Simulation summary

We ran r2SCAN+rVV10 on adsorbed SiF$_{2}$ on alpha-cristobalite SiO$_{2}$(101), 4.9 single SiOH/nm² (adsorbed without dissociation, 0.61/nm²) (remark: at best metastable, as a reacted form is lower in r2SCAN+rVV10) and found that its total Bader charge summed over the adsorbate atoms, net of nuclear charge is -0.01 e and its adsorption-induced change in vacuum level, ΔE$_{vac}$ is 0.20 eV.
When an In atom (bonded to 5 O at 2.08 to 2.24 Å) (the lower in coupling of 2 such) in amorphous In-Ga-Zn oxide (In:Ga:Zn = 5:1:3) (defect-free, quenched sample 2) is calculated with LAK on r2SCAN geometries (remark: such values missed their lab check, which had only other elements; a learned potential made the glass; the sign means little, as η is near 1), the ¹¹⁵In quadrupolar coupling constant C_Q is -270 MHz.
When the initial uptake of MoOCl4 after the inhibitor butanal (100 Pa; a full layer wherever it stays) on clean tungsten (110) versus OH-terminated amorphous SiO$_{2}$ (4.1 OH/nm²) (precursor pressure of 10 Pa) is calculated with transition-state theory on optB88-vdW//r2SCAN+rVV10 (no better than guessing on published processes) (remark: r2SCAN+rVV10 missed its lab check on sticking probabilities; first steps on ideal surfaces, not a film's selectivity; one patch of a glass that a learned potential made; the limits are for a further step that takes 1 s or no time; the slab has a lower form; this approach missed its lab check on selectivity; uptake on W(110) is rough), the lower limit of log10 r$_{uptake}$(W(110)) − log10 r$_{uptake}$(SiO$_{2}$) at 250 °C is -2.1, the lower limit of log10 r$_{uptake}$(W(110)) − log10 r$_{uptake}$(SiO$_{2}$) at 400 °C is -4.7, the lower limit of log10 r$_{uptake}$(W(110)) − log10 r$_{uptake}$(SiO$_{2}$) at 550 °C is -6.2, the upper limit of log10 of the uptake rate on W(110) over that on SiO$_{2}$ at 250 °C is 1.1, the upper limit of log10 of the uptake rate on W(110) over that on SiO$_{2}$ at 400 °C is 1.9 and the upper limit of log10 of the uptake rate on W(110) over that on SiO$_{2}$ at 550 °C is 2.3.
We ran RPBE at r2SCAN's lattice on a H–Ga defect pair ($\mathrm{H_{i}}$–$\mathrm{Ga_{In}}$) in bixbyite indium oxide (Ia$\bar{3}$, #206) (charge +1, C1 symmetry, local vibrational mode: the highest of 4, mainly a stretch of O-H) (remark: rough, as the stretch pulls hard on its neighbours) and found that its harmonic vibrational wavenumber is 3267 cm⁻¹.
When the surface reaction Si$_{3}$H$_{8}$* + Br* → SiH$_{3}$SiH$_{2}$SiH$_{2}$* + HBr* on the Si-terminated (112) surface of tetragonal MoSi$_{2}$ is calculated with harmonic transition-state theory on r2SCAN+rVV10//rev-vdW-DF2 (remark: the same calculation in rev-vdW-DF2 missed its lab check on barriers), the log₁₀(k$_{1}$/s⁻¹), forward step, per site with θ = 1 for each adsorbed reactant, T = 200 °C is -0.8, the log₁₀(k$_{1}$/s⁻¹), forward step, per site with θ = 1 for each adsorbed reactant, T = 300 °C is 1.4, the log₁₀(k$_{1}$/s⁻¹), forward step, per site with θ = 1 for each adsorbed reactant, T = 400 °C is 3.0 and the lg(k$_{rev}$/s⁻¹) at 300 °C, site-normalised, unit coverages is 7.0.
We ran r2SCAN ΔSCF on HSE06 geometries on a Si atom (bonded to 1 N at 1.80 Å and 3 Si at 2.35 to 2.47 Å; 1.3 Å into the Si from the interface) in a stack of Si3N4 on Si(001) (remark: atoms' shifts narrowly missed their lab check; one small model of the interface; the frozen core made Si's shifts 12% too large in test molecules) and found that its Si 2p CLS vs. mean BE inside the Si is 0.78 eV.
When $\mathrm{Cl_{i}}$ diffusion in titanium disilicide (Fddd, #70) (chlorine resides on the site of the silicon atom it pushes out, cell with a shortest and c longest, [010] direction, the slowest) is calculated with r2SCAN + harmonic transition-state theory (remark: not checked against measurements; most of the impurity would be trapped at vacancies, so a measured diffusivity would be lower), the common logarithm of the diffusion constant in m² s⁻¹ at 100 °C is -28.9, the common logarithm of the diffusion constant in m² s⁻¹ at 400 °C is -19.0, the common logarithm of the diffusion constant in m² s⁻¹ at 800 °C is -14.4, the Arrhenius activation energy E$_{a}$ of diffusion at 400 °C is 1.65 eV and the common logarithm of the diffusion frequency factor D₀ in m²/s at 400 °C is -6.7.
We ran harmonic transition-state theory on optB88-vdW//rev-vdW-DF2 on bond cleavage in Mo(NH$_{2}$)(CO)$_{2}$* yielding Mo(NH)(CO)$_{2}$* and H* on the Mo/N-terminated (001) facet of β-phase Mo$_{2}$N (remark: the same calculation in rev-vdW-DF2 missed its lab check on barriers; the surface itself rearranges) and found that its log10 k$_{fwd}$ (s⁻¹) at 200 °C is -6.2, its log10 k$_{fwd}$ (s⁻¹) at 300 °C is -2.8 and its log10 k$_{fwd}$ (s⁻¹) at 400 °C is -0.5.